Calculated properties

| formula | method | segregation energy (E_segr) [eV] |
|---|---|---|
| Ag with 0.14% Cu, 40 nm grains and Σ5(310) boundaries | DFT (PBE) | -0.290 |